| Compound | Space group | Case | Method | Remark | Result |
|---|---|---|---|---|---|
| isolated Cu adatom on Cu(100) with 0.25 ML of Mo substituted into the surface layer | - | - | r2SCAN+rVV10 | this method missed its lab check on metal adatoms; the added element's arrangement is assumed | adsorption energy relative to the free atom (negative = bound) -3.561 eV |
| gaseous dmp | - | name: 3-dimethylaminopropyl radical | ωB97X-D3(BJ) | - | minimum Hirshfeld charge on a single CH2 group -0.02 e; most positive stockholder (Hirshfeld) charge on a single CH2 moiety 0.05 e; net Hirshfeld charge on the N atom -0.15 e; Hirshfeld group charge of each CH3 0.06 e; minimum Hirshfeld spin population on a single CH2 group 0.01; highest integrated spin density on one CH2 moiety (Hirshfeld partitioning) 0.85 |
| isolated neutral H–Ga diatomic system | - | lowest electronic state found, head-on collision, by centre-of-mass energy | scalar-relativistic r2SCAN | not checked against measurements | distance of closest approach r0 at E = 1 eV 1.092 Å; distance of closest approach r0 at E = 3 eV 1.014 Å; distance of closest approach r0 at E = 10 eV 0.855 Å; distance of closest approach r0 at E = 30 eV 0.655 Å; distance of closest approach r0 at E = 100 eV 0.4354 Å; distance of closest approach r0 at E = 300 eV 0.2862 Å |
| a-InGaZnO4 at a low density of 5.24 g/cm³ | - | O atom (bonded to 1 In, 1 Ga and 1 Zn; 2.83 Å from the defect) at an O vacancy holding one H (charge +1; as H on metal; the missing O was bonded to 2 Ga and 1 Zn; nearest metals Ga at 1.7 Å, Ga at 1.8 Å, Zn at 3.4 Å, Ga at 3.9 Å and In at 3.9 Å) | LAK on r2SCAN geometries | such values missed their lab check; a learned potential made the glass | ¹⁷O quadrupolar coupling constant C_Q 4.91 MHz |
| As_Si substitutional defect at the Σ5 (310)[001] symmetric tilt GB in NiSi2 (fluorite) | - | substituting for Si 0.9 Å from the boundary plane, one solute atom per 0.92 nm² | r2SCAN | not checked against measurements | E_seg relative to a substitutional site in bulk NiSi2 (negative if bound) -0.44 eV |
| BuOH adsorbed on amorphous Si3N4 with 4.3 NH2 and 4.3 NH per nm² | - | coverage 0.86 per nm², intact | RPBE-D3//r2SCAN+rVV10 | not checked against measurements; one small patch, and a learned potential made the glass; the surface is metastable, as it has a lower form | electronic adsorption energy ΔE_ads, exothermic negative -0.98 eV |
| Rh(CO)2⁻ + I dissociation channel of electron attachment to an isolated RhI(CO)2 molecule | - | - | CCSD(T)//ωB97X-D3(BJ) | not checked against measurements | thermochemical threshold Eth(0 K) 0.46 eV |
| the reaction cod* + O* → cyclo[CCH2CH2CHCHCH2CH2CH]* + OH* on Ir(211) | - | cod: 1,5-cyclooctadiene | RPBE//rev-vdW-DF2 | not checked against measurements | energy change of the surface reaction, each species adsorbed on its own -0.03 eV |
| wurtzite-structure GaN with 8.33% of its cation sites occupied by Y | - | (0001) film at -3% biaxial strain, one quasi-random Ga44Y4N48 cell, lowest unconstrained path found for polarization reversal in 48 formula units | HSE06 on r2SCAN+rVV10 geometries | not checked against measurements | energy barrier to polarisation reversal, ΔEb 99.6 meV per formula unit |
| p(2×2)-reconstructed clean Si(100) with buckled dimers | - | one impact of a neutral 35 eV Ar atom, incident along the normal, aimed at a point 0.1 Å from the highest Si atom, on a line that passes 0.10 Å from Si at the top and 1.82 Å from Si 1.4 Å below the top, slab at 0 K, at the moment of the greatest force on the projectile | HSE06 on r2SCAN geometries | not checked against measurements; one trajectory, not a mean | potential energy change ΔE_pot from the resting slab and far-off projectile 13.96 eV |
| baddeleyite-type HfO2 | - | Se at the O position (Se_{O}), on the O site with 3 Hf neighbours at a mean 2.08 Å, net spin 0 μB at charge 0 and 1 μB at charge -1 | HSE06 | such energies were too low in their lab check | vertical defect-to-conduction-band transition energy, initial charge -1 1.09 eV |
| amorphous InGaZnO_x (In/Ga/Zn molar ratio 1/3/2) | - | Zn atom (bonded to 4 O; 2.49 Å from the defect) at an O vacancy holding two H (charge +2; as one H on metal and a hydroxyl; the missing O was bonded to 2 Ga and 1 Zn; nearest metals Ga at 1.9 Å, Ga at 2.0 Å, Zn at 2.9 Å, Ga at 3.3 Å and Ga at 3.3 Å) | HSE06 on r2SCAN geometries | such values missed their lab check; a learned potential made the glass; the sign means little, as η is near 1 | C_Q(⁶⁷Zn) -11.8 MHz |
| Heusler Ni2ZrGa | Fm-3m | r2SCAN structure | HSE06 + Boltzmann transport with a constant mean free path | the same calculation in r2SCAN missed its lab check; the lattice has imaginary phonons at 295 K in one or more functionals; the mean Hall coefficient's sign depends on the scattering that is assumed | low-field Hall coefficient R0 at T = 295 K -0.058 ×10⁻¹⁰ m³/C |
| substrate-free 1L 2H-WSe2 containing an intralayer H interstitial | - | - | HSE06 | such sites, shapes and spins missed their lab check | net spin polarization N_↑ − N_↓ in the -1 charge state 2 μB; dNN(H–W), q = -1 1.74 Å; Bader charge on H (q = -1) -0.25 e |
| elementary step SiBr2N(CH3)2* → N(CH3)2* + SiBr2* over the Si termination of C49-TiSi2(021) indexed with a < c < b | - | - | rev-vdW-DF2 | - | r(N···Si) of the scissile bond in the transition structure 2.70 Å; TS imaginary mode frequency with a frozen slab (absolute value) 120 cm⁻¹; net charge on the adsorbate at the saddle point (Bader partitioning) -0.91 e; change in forward activation energy on including zero-point energy -0.05 eV |
| the gas-phase dissociation HfCp2Cl⁻ → HfCp2⁻ + Cl | - | - | ωB97M-V//ωB97X-D3(BJ) | not checked against measurements | energy of dissociation at 0 K 5.80 eV |